actinium oxybromide [P4/nmm], anion: Br by r²SCAN → reaction energy for hydrolysis to HBr 1.09 eV per H₂O